Computed values

formula; space group; method; planar-surface αs [%]; Q_LSP (−ε′/ε″) at 633 nm; power reflection coefficient at 633 nm [%]; visible light transmission (VLT) at 10 nm film thickness [%]; ΔR between polarizations at 633 nm [points]; ratio of the second-largest to the largest principal plasma energy
orthorhombic Ca1 Cd1 Li1; Cmcm; DFT-r2SCAN; 20; 2.16; 81; 52; 14; 0.75